At the r²SCAN+rVV10 level, the β-Mg2Si (110)/C-type Dy2O3 (110) interface shows a separation work of 1.24 J/m^2, a smallest cross-interface atomic separation of 1.99 angstrom and an interface dipole of 2.29 eV.
According to r²SCAN+rVV10, the orthorhombic LaRh (010)/monoclinic La2SiO5 (10-1) interface (remark: this method failed a lab check: work of separation) has a separation work of 1.01 J/m^2.
At the r²SCAN+rVV10 level, P21/c As2Se3(010) on Fddd Sc2Te3(001) shows a separation work of 0.43 J/m^2, a smallest cross-interface atomic separation of 2.94 angstrom and an interface dipole of -0.58 eV.
At the r²SCAN+rVV10 level, the tetragonal BiOBr (001)/t-HfO2 (001) interface shows a separation work of 0.23 J/m^2, a smallest cross-interface atomic separation of 3.04 angstrom and an interface dipole of 0.00 eV.
At the r²SCAN+rVV10 level, P-62m TaN(10-11) on Pm-3m TmTl(110) shows a separation work of 2.76 J/m^2, a smallest cross-interface atomic separation of 2.22 angstrom and a contact potential difference Φ(TaN) − Φ(TmTl) of 0.21 eV.
At the r²SCAN+rVV10 level, the hexagonal YGa2 (10-11)/cubic NiAl (110) interface shows a separation work of 2.50 J/m^2, a smallest cross-interface atomic separation of 2.44 angstrom and a contact potential difference Φ(YGa2) − Φ(NiAl) of -0.71 eV.
According to r²SCAN+rVV10, the cubic CdTe (110)/tetragonal HgCdTe2 (100) [zincblende (110)] interface, fit 2 has a separation work of 0.74 J/m^2, a min. cross-interface atomic distance of 2.82 angstrom and an interface dipole of 0.11 eV.
At the r²SCAN+rVV10 level, R3m NiS(10-11) on P-3m1 SnS2(0001) (remark: this method failed a lab check: work of separation) shows a separation work of 0.26 J/m^2.
According to r²SCAN+rVV10, the NaCl-type GdSb (100)/tetragonal CuAl2 (101) interface has a separation work of 1.27 J/m^2, a smallest cross-interface atomic separation of 2.61 angstrom and a contact potential difference Φ(GdSb) − Φ(CuAl2) of -0.58 eV.
At the r²SCAN+rVV10 level, the body-centered cubic Nb (100)/tetragonal Ba4As2O (001) interface (remark: this method failed a lab check: work of separation) shows a separation work of 1.38 J/m^2.
According to r²SCAN+rVV10, the monoclinic Pt5Se4 (001)/orthorhombic SrSnO3 (001) interface (remark: this method failed a lab check: work of separation) has a separation work of 0.76 J/m^2.
According to r²SCAN+rVV10, the A15 Cr3Si (100)/tetragonal Li2CN2 (213) interface (remark: this method failed a lab check: work of separation) has a separation work of 1.21 J/m^2.